First-principles data

Compound & Symmetry & System & Method & Remark & m$_{e}$* [m₀] \\
\hline
lutetium cobalt gallium oxide LuCoGaO$_{4}$ & Cm, No. 8 & at 12 GPa & PBEsol & doubtful & 3.51 \\
C3H3BrN2O3 & P21/m & - & r2SCAN+D4 & - & 4.57 \\